Compound & Space group & System & Method & Result \\
\hline
UOCl4 & I4/m & (110) surface & HSE06, with the vacuum from r2SCAN & IP_HSE06 8.94 eV; EA (HSE06) 6.01 eV \\
(10-14) (NH4)2ThW6(S2)6(S6)S2Br14 surface & R-3, no. 148 & against: water & HSE06, as a correction to r2SCAN+rVV10 & IP_HSE06 6.01 eV; EA (HSE06) 2.92 eV \\
(100) calcium metatantalate surface & Pbcn, no. 60 & against: InP & HSE06, as a correction to r2SCAN & IP_HSE06 4.81 eV; EA (HSE06) -1.22 eV \\
(0001) Li2VF6 surface & R-3, no. 148 & - & HSE06, as a correction to r2SCAN+rVV10 & IP_HSE06 9.42 eV; hybrid-functional (HSE06) electron affinity at the most stable facet 6.12 eV \\
(010) mercury(II) hydroxide fluoride surface & P2_12_12_1, no. 19 & - & HSE06, as a correction to r2SCAN+rVV10 & IP_HSE06 7.60 eV; hybrid-functional (HSE06) electron affinity at the most stable facet 4.90 eV \\
(10-10) beryllium polonide surface & P6_3mc, no. 186 & - & HSE06, as a correction to r2SCAN+rVV10 & IP_HSE06 4.96 eV; hybrid-functional (HSE06) electron affinity at the most stable facet 2.58 eV \\
(001) CrNb4V2SiO20 surface & P-4, no. 81 & - & HSE06, as a correction to r2SCAN+rVV10 & IP_HSE06 9.91 eV; hybrid-functional (HSE06) electron affinity at the most stable facet 6.70 eV \\
(001) In(NO3)(OH)F surface & C2/m, no. 12 & atoms: as cut & HSE06, as a correction to r2SCAN+rVV10 & IP_HSE06 9.64 eV; EA (HSE06) 4.46 eV \\